Computed values

| crystal | space group | system | method | calculated band gap [eV] |
|---|---|---|---|---|
| CdMn2O3 | #164 | - | r²SCAN+U | 0.72 |
| IrPSe | #29 | start: HSE06 | GW (G0W0@HSE06) | 2.11 |
| AuO4P | #15 | - | HSE06 hybrid DFT | 3.56 |
| Al2Fe9Ga4Mo3 | #59 | - | DFT-LDA | 0.00 |